{"compound": "orthorhombic (Pca2_1) ZrO2(001) ferroelectric capacitor with W(110) electrodes at zero bias", "system": "8 cation planes thick, bcc W strained to fit the film, abrupt single-domain model, polarization counted from cubic fluorite, with 1/2 O removed and 1/2 N added for each outermost cation at its top interface, polarized toward the top interface", "method": "r2SCAN+rVV10", "remark": "not checked against measurements", "P⊥(mid-film)/P⊥(bulk) [%]": 94}